## orthorhombic GdNiSi in Pnma
DFT-r2SCAN results
G: 58.5 GPa
modulus of elasticity: 149 GPa